{"formula": "cubic EuBaHfTiO6", "sg": "#216", "xc": "MACE-MPA-0 (machine-learned potential)", "lowest zone-center optical phonon frequency (negative if imaginary) [cm-1]": -116.0}
{"formula": "orthorhombic SbB5N6", "sg": "#38", "xc": "PET-OMat-S+D3(BJ) (machine-learned potential)", "lowest zone-center optical phonon frequency (negative if imaginary) [cm-1]": -347.6}
{"formula": "rhombohedral CoAl5", "sg": "#167", "xc": "PET-OMat-S (machine-learned potential)", "lowest zone-center optical phonon frequency (negative if imaginary) [cm-1]": -32.03}
{"formula": "trigonal Sn4Se5S3", "sg": "#156", "xc": "PET-MAD-S 1.6+D3(BJ) (machine-learned potential)", "lowest zone-center optical phonon frequency (negative if imaginary) [cm-1]": 67.84}
{"formula": "rhombohedral Ag2I3", "sg": "#167", "xc": "GFN1-xTB (tight binding)", "lowest zone-center optical phonon frequency (negative if imaginary) [cm-1]": -42.53}
{"formula": "monoclinic SnPtS4", "sg": "#10", "case": "-0.75% biaxial strain parallel to (001)", "xc": "PBE+D3(BJ)", "lowest zone-center optical phonon frequency (negative if imaginary) [cm-1]": 101.2}
{"formula": "trigonal NiZnGa2", "sg": "#164", "xc": "PBEsol", "lowest zone-center optical phonon frequency (negative if imaginary) [cm-1]": 123.4}
{"formula": "cubic BaMnWSiO6", "sg": "#216", "xc": "CHGNet 0.3.0 (machine-learned potential)", "lowest zone-center optical phonon frequency (negative if imaginary) [cm-1]": -325.5}